First-principles data

Compound; Symmetry; System; Method; Remark; Result
Ti₄Ta₃VC₈; C2/m, No. 12; -; r2SCAN+rVV10; doubtful: the average over energy may be far from the value at the Fermi level itself, and can even change the other way; density of states N(E) averaged over approximately EF ± 0.4 eV 0.328 states/eV per atom
CrGa4; C2/m; -1% biaxial strain in the (001) plane; PBEsol; -; "density of states N(E) averaged over approximately EF ± 0.4 eV 0.497 states/eV per atom; largest single-site spin moment (m_max) 2.459 μB"
La₃FeAl₂O₉; P4/mmm, No. 123; -; LDA; -; "density of states N(E) averaged over approximately EF ± 0.4 eV 0.186 states/eV per atom; spin polarisation in the vicinity of the Fermi level -60.41 %"
RuCuAl4; P4/nmm; -; PBEsol; -; density of states N(E) averaged over approximately EF ± 0.4 eV 0.421 states/eV per atom
Nb₅Si₃; I4/mcm, No. 140; +2% biaxial strain in the (001) plane; PBE; -; density of states N(E) averaged over approximately EF ± 0.4 eV 0.444 states/eV per atom
Ru₂Ir₅Co₅; P3m1, No. 156; +3% biaxial strain in the (10-10) plane, other dimensions held; PBEsol; -; "density of states N(E) averaged over approximately EF ± 0.4 eV 1.246 states/eV per atom; spin polarisation in the vicinity of the Fermi level -4.49 %; largest single-site spin moment (m_max) 1.820 μB; total energy per atom referenced to zero strain 45.15 meV atom⁻¹; mean in-plane normal stress in the tension-positive convention 17.52 GPa"
NaSbSTe; Pmm2, No. 25; -; LDA; -; density of states N(E) averaged over approximately EF ± 0.4 eV 0.255 states/eV per atom
TiIr₃O₈; C2/m, No. 12; at 2.5 GPa; LAK; -; density of states N(E) averaged over approximately EF ± 0.4 eV 0.398 states/eV per atom
Ta₃Nb₄N₇; I4mm, No. 107; -; WC; -; density of states N(E) averaged over approximately EF ± 0.4 eV 0.456 states/eV per atom
NaGe5; P-421m; +2% uniaxial strain along [110], other dimensions held; r2SCAN+rVV10; -; density of states N(E) averaged over approximately EF ± 0.4 eV 0.188 states/eV per atom
MgHgTe10; C2/m; -; PBE+D3(BJ); -; density of states N(E) averaged over approximately EF ± 0.4 eV 0.333 states/eV per atom
ordered Ge₁.₅Si₀.₅C; P6₃/mmc, No. 194; -; r2SCAN; -; density of states N(E) averaged over approximately EF ± 0.4 eV 0.258 states/eV per atom